Calculated properties

| Compound | Case | Theory | Remark | Result |
|---|---|---|---|---|
| α-cristobalite SiO2(101) with 4.9 single silanols per nm² | band of the Si-O stretch of OH bonded to Si (2 modes per cell) at the reacting site after the step Hf-O-H* + GaMe3 → Hf-O-GaMe2* + CH4 (earlier: HfCl4 binds at O-H and loses Cl as HCl, then H2O replaces the grafted group's Cl with OH, releasing HCl (three times)), 1.6 nm² cell | PBEsol | the product may have lower forms | mean length of the stretching bonds 1.622 Å |
| Rh(111) (clean) | band of the C-H stretch of CH bonded to two C and Rh (the higher in wavenumber of 2 such; 4 modes per cell) at the reacting site after the step RuCp2 → Ru(C5H5)* + C5H5*, A_cell = 1.0 nm² | rev-vdW-DF2 | the product may have lower forms | mean length of the stretching bonds 1.093 Å |
| Ru(0001) (clean) | band of the W-Cl stretch of Cl bonded to W (one mode per cell) at the reacting site after the step WCl5 → WCl4* + Cl*, A_cell = 1.0 nm² | r2SCAN+rVV10 | other bonds also changed, which the equation doesn't show; the product may have lower forms | mean length of the stretching bonds 2.319 Å; Cartesian force constant between the bond's two atoms (along the bond) 10.7 eV/Å² |
| Ir(111) (clean) | band of the Mo-Cl stretch of Cl bonded to Mo (one mode per cell) at the reacting site after the step MoOCl4 → MoOCl3* + Cl*, A_cell = 1.0 nm² | PBEsol | the product may have lower forms | mean length of the stretching bonds 2.279 Å |
| otherwise H-passivated (110) surface of Si | band of the Si-H stretch of SiH bonded to three Si (4 modes per cell) at the reacting site after the step SnCl4(g) → SnCl3* + Cl* (at two bonded surface atoms (bare Si and bare Si)), A_cell = 1.3 nm² | PBEsol | the product may have lower forms | mean length of the stretching bonds 1.504 Å |
| Si0.5Ge0.5(100), with OH on each dimer's Si and H on its Ge, on alternate sides of the row | band of the antisymmetric Mo-O stretch of O bonded to Mo (one mode per cell) at the reacting site after the step O-H* + MoO2Cl2 → O-MoO2Cl* + HCl, 1.2 nm² cell | rev-vdW-DF2 | one random arrangement of the alloy; the product may have lower forms | mean length of the stretching bonds 1.711 Å |
| OH-terminated amorphous InGaZnO₄ (6.9 OH nm⁻²) | band of the O-H stretch of weakly hydrogen-bonded OH bonded to Ga (one mode per cell) at the reacting site before the step O-H* + AlMe3 → O-AlMe2* + CH4, A_cell = 1.2 nm² | PBEsol | one small patch, and a learned potential made the glass | mean length of the stretching bonds 0.985 Å |
| Mo(110), with half a layer of O in threefold hollows (2×1) | band of the antisymmetric Mo-O stretch of O bonded to three Mo and Si (the higher in wavenumber of 2 such; one mode per cell) at the reacting site after the step SiMe3(NMe2) → SiMe3* + NMe2*, 1.1 nm² cell | r2SCAN+rVV10 | the product may have lower forms | mean length of the stretching bonds 2.148 Å; Cartesian force constant between the bond's two atoms (along the bond) 7.0 eV/Å² |